MgCdTe$_{2}$ (R3m, #160), +0.75% biaxial strain parallel to (0001) by DFT (PBEsol) (remark: doubtful) → average ε$_{∞}$ 7.059, static refractive index n(0) averaged over directions 2.657